Computed values

## NaInTe2 (I-42d), light: 520, lifetime: 1, gap: HSE06, bands: semilocal
HSE06, with r²SCAN's spin-orbit correction results
calculated bandgap of the PV cell absorber: 1.95 eV

## Cu6Sn (P3)
DFT-r2SCAN results
magnetic moment: 0.00 Bohr magnetons per atom

## CoSb2Te5 (P3)
r²SCAN+rVV10 results
volume: 29.4 Å^3/atom

## Ca3RhBi3 (Pmn21)
DFT-r2SCAN results
volume: 28.9 Å^3/atom

## KNiSb (Cmcm)
DFT-HSE06 results
calculated band-gap energy: 0.00 eV

## WRu (P-6m2)
DFT-r2SCAN results
E_f: 0.13 eV per atom

## Cu3PdSbSe5 (P212121)
r²SCAN+rVV10 results
mass density: 6.32 g/cm3
formation energy ΔEcp relative to the most competing phases: 13 meV atom⁻¹
energy of cohesion: 3.57 eV per atom
DOS at the Fermi level: 0.57 per eV per atom

## Ba2V3(PF6)F18 (R3m)
GW (G₀W₀@r²SCAN) results
calculated band-gap energy: 6.85 eV